Simulation summary

PBE run on orthorhombic ordered NbAs₀.₅P₀.₅ [Imm2], -1.5% biaxial strain in the (001) plane finished: D(E) averaged from about 0.2 eV below to about 0.2 eV above EF = 0.194 states/eV per atom, elastic strain energy = 8.076 meV atom⁻¹, mean in-plane normal stress in the tension-positive convention = -5.024 GPa